DFT results

[PBEsol] NbMoN (#157): room-temperature resistivity = 64 μΩ-cm
[SevenNet-0 (machine-learned potential)] Sn2Ge9C (#156) (remark: doubtful: it relaxed to a cell whose proportions differ from the given one's by over 8%): minimum optical phonon frequency ω_min at the Γ point (imaginary modes negative) = 19.59 1/cm
[r2SCAN] Ba2LiCu (P4/mmm) (remark: doubtful): mean magnitude of the group velocity on the Fermi surface = 3.413 10⁵ m/s
[r2SCAN] BaMgLa2O5 (#71): E_f = -3.3 eV per atom
[r2SCAN] chalcopyrite CGSe, pressure: 0.5 GPa: G_VRH = 32.56 GPa, VRH Young's modulus = 84.93 GPa, elastic modulus C11 = 99.10 GPa, elastic modulus C12 = 57.90 GPa, elastic modulus C13 = 59.21 GPa
[r2SCAN+D3(BJ)-ATM] Cs2MoF5 (#123), -0.75% equibiaxial strain in (001) (remark: not the ground state): maximum local spin moment = 1.939 Bohr magnetons, E(ε) − E(0) = 0.305 meV per atom, average in-plane stress (tensile positive) = -0.294 GPa
[r2SCAN] MgFePt2 (P4/mmm): mean density of states in a window of roughly ±0.2 eV centred on EF = 0.462 states/eV per atom, mean magnitude of the group velocity on the Fermi surface = 5.436 10⁵ m/s, spin polarization near EF = -55.57 %, maximum local spin moment = 3.399 Bohr magnetons
[BEEF-vdW] RuIr3 (Pmmm): mean density of states in a window of roughly ±0.2 eV centred on EF = 1.021 states/eV per atom
[r2SCAN] WTiSi2 (P4mm), on the lattice of WMoSi2: mean density of states in a window of roughly ±0.2 eV centred on EF = 0.447 states/eV per atom, mean magnitude of the group velocity on the Fermi surface = 5.322 10⁵ m/s, orientationally averaged unscreened plasma frequency = 5.120 eV, unscreened plasma energy in the basal plane = 5.858 eV, Drude plasma energy ħω_p along the c axis = 3.168 eV, product of resistivity and electron mean free path, averaged over directions = 10.96 10⁻¹⁶ Ω m²
[r2SCAN] Fr2Cs3NaH6 (#8): density = 4.080 g/cm3, average nearest-neighbor distance ⟨dNN⟩ = 2.917 angstrom, unit-cell edge length a = 22.52 angstrom, unit cell dimension b = 4.418 angstrom, cell length c = 7.556 angstrom, conventional-cell β = 108.9 degrees
[LDA] Ba3CaSe4 (#123) (remark: doubtful): electron effective mass m* = 0.42 m_0
[PET-OMAD-S+D3(BJ) (machine-learned potential)] Cl (Cmce), at 8 GPa: minimum optical phonon frequency ω_min at the Γ point (imaginary modes negative) = 51.32 1/cm